crystal; symmetry; theory; formation energy from the elements [eV atom⁻¹]
DyCuGe; P6₃mc; HSE06+D3; -0.85